{"compound": "Sc5RhGa4 intermetallic", "space_group": "P4/mmm", "system": "(110) facet, 9.3 Å thick", "method": "GGA-PBEsol", "surface energy per unit area [J m-2]": 1.4}
{"compound": "Al3InPSb3", "space_group": "Pmm2", "system": "neutral v_Sb (site 2 of 3), 32-atom simulation cell, with respect to the elemental phases", "method": "r²SCAN", "remark": "doubtful: the cell, or its vacuum, may be too small for this result", "defect formation enthalpy ΔH_f [eV]": 2.4}